formula; system; method; DOS within ~0.2 eV of E_F [states/eV per atom]; spin polarisation in the vicinity of the Fermi level [%]; maximum local spin moment [μ_B]
Au5Co; thin film exposing the (101) face, ~11 Å thick ({331} of the parent cubic lattice), outermost Au replaced by Ni; HSE; 0.282; -11.42; 2.378